r2SCAN+rVV10 predicts that the reaction OH* + EtOH → OEt* + H2O (EtOH = ethanol) on amorphous Ta₂O₅ with 4.7×10¹⁴ OH/cm² (1.27 nm² cell) (remark: one patch of a glass that a learned potential made; the slab has a lower form) has a d_TS(H–O) of the bond formed in the reaction of 1.24 Å, a d_TS(Ta–O) of the bond formed in the reaction of 2.06 Å, an O–H separation at the saddle point for the bond that breaks of 1.18 Å, a Ta–O separation at the saddle point for the bond that breaks of 2.13 Å, a lower bound on the magnitude of the imaginary vibrational frequency at the transition state of 1008 cm^-1 and a zero-point correction to the TS energy referenced to the separated reactants of -0.04 eV.
r2SCAN+rVV10 gives the reaction Hthd → thd* + H* (by O-H scission, opening one of the surface's Si-O bonds; Hthd = 2,2,6,6-tetramethyl-3,5-heptanedione (enol)) on amorphous SiO₂ with 4.1×10¹⁴ OH/cm² (1.45 nm² cell) (remark: one patch of a glass that a learned potential made; the slab has a lower form) a d_TS(H–O) of the bond formed in the reaction of 1.01 Å, a d_TS(O–Si) of the bond formed in the reaction of 1.66 Å, an O–H separation at the saddle point for the bond that breaks of 1.50 Å, an O–Si separation at the saddle point for the bond that breaks of 2.39 Å and a lower bound on the magnitude of the imaginary vibrational frequency at the transition state of 78 cm^-1.
r2SCAN+rVV10 predicts that the reaction C4H10O3P* + H2O → BuPO3H2 + OH* at a full inhibitor layer of butylphosphonic acid (bound by BuPO3H2 + OH* → PC4H10O3* + H2O; 5.6 per nm²) on Cu₂O(100) with bridging OH at an areal density of 5.6/nm², standing in for copper's native oxide (1.43 nm² cell) has a d_TS(H–O) of the bond formed in the reaction of 1.41 Å, a d_TS(O–Cu) of the bond formed in the reaction of 2.17 Å, an O–H separation at the saddle point for the bond that breaks of 1.03 Å, an O-Cu interatomic distance at the TS geometry (min. of 3 bonds broken in the reaction) of 2.16 Å, a longest oxygen–copper distance in the transition state among the 3 such bonds broken in the reaction of 3.18 Å and a lower bound on the magnitude of the imaginary vibrational frequency at the transition state of 98 cm^-1.
r2SCAN+rVV10 predicts that the reaction OH* + CF3C2H4SH → C3H4F3S* + H2O on amorphous HfO₂ with 6.7×10¹⁴ OH/cm² (1.19 nm² cell) (remark: one patch of a glass that a learned potential made) has a d_TS(H–O) of the bond formed in the reaction of 1.24 Å, a d_TS(Hf–S) of the bond formed in the reaction of 2.73 Å, a S–H separation at the saddle point for the bond that breaks of 1.63 Å and a lower bound on the magnitude of the imaginary vibrational frequency at the transition state of 451 cm^-1.
r2SCAN+rVV10 predicts that the reaction Ru(EtCp)* + H2 → RuH(EtCp)* + H* (with that H on an atom that held the fragment) on amorphous TiO2 with 4.1 OH per nm², carrying the product of O-H* + Ru(EtCp)2 → O-Ru(EtCp)* + EtCpH (1.46 nm² cell) (remark: one patch of a glass that a learned potential made) has a d_TS(H–O) of the bond formed in the reaction of 1.32 Å, a d_TS(Ru–H) of the bond formed in the reaction of 1.71 Å, a transition-state distance of the cleaved H-H bond of 1.04 Å, a lower bound on the magnitude of the imaginary vibrational frequency at the transition state of 1163 cm^-1 and a zero-point correction to the TS energy referenced to the separated reactants of 0.10 eV.
r2SCAN+rVV10 gives the reaction OH* + EtOH → OEt* + H2O (EtOH = ethanol) on TiN(111), with a full layer of O in the places of the next N, and H on one O in three (0.93 nm² cell) a d_TS(H–O) of the bond formed in the reaction of 1.15 Å, a d_TS(Ti–O) of the bond formed in the reaction of 2.03 Å, an O–H separation at the saddle point for the bond that breaks of 1.16 Å, a Ti-O interatomic distance at the TS geometry (min. of 3 bonds broken in the reaction) of 2.05 Å, a longest titanium–oxygen distance in the transition state among the 3 such bonds broken in the reaction of 3.34 Å and a lower bound on the magnitude of the imaginary vibrational frequency at the transition state of 124 cm^-1.
r2SCAN+rVV10 predicts that the reaction C4H9S* → C4H8 + S* + H* at a full inhibitor layer of butanethiol (bound by BuSH + OH* → C4H9S* + H2O; 3.0 per nm²) on hydroxylated (1̄11) surface of monoclinic ZrO₂, with 4.5 bridging OH groups per nm² (1.33 nm² cell) has a d_TS(H–O) of the bond formed in the reaction of 1.01 Å, a S–C separation at the saddle point for the bond that breaks of 2.36 Å, a C–H separation at the saddle point for the bond that breaks of 1.87 Å and a lower bound on the magnitude of the imaginary vibrational frequency at the transition state of 292 cm^-1.
r2SCAN+rVV10 gives the reaction C3H7Cl2OSi* + H2 → C3H8Cl2OSi + H* at a full inhibitor layer of trichloro(propyl)silane (bound by Si(nPr)Cl3 + H* → SiC3H7Cl2* + HCl; 2.7 per nm²) on amorphous Al₂O₃ with 7.2×10¹⁴ OH/cm² (1.11 nm² cell) (remark: one patch of a glass that a learned potential made; the slab has a lower form) a d_TS(H–O) of the bond formed in the reaction of 1.04 Å, a d_TS(H–Al) of the bond formed in the reaction of 1.72 Å, a transition-state distance of the cleaved H-H bond of 1.38 Å and a lower bound on the magnitude of the imaginary vibrational frequency at the transition state of 134 cm^-1.
r2SCAN+rVV10 predicts that the reaction OH* + Hacac → acac* + H2O (Hacac = acetylacetone (enol)) on β-Si3N4(0001) with 6.0 OH and 6.0 NH per nm² (1.50 nm² cell) (remark: the slab has a lower form) has a d_TS(H–O) of the bond formed in the reaction of 0.98 Å, a d_TS(Si–O) of the bond formed in the reaction of 1.87 Å, an O–H separation at the saddle point for the bond that breaks of 1.79 Å, a Si–O separation at the saddle point for the bond that breaks of 1.81 Å, a lower bound on the magnitude of the imaginary vibrational frequency at the transition state of 149 cm^-1 and a zero-point correction to the TS energy referenced to the separated reactants of 0.00 eV.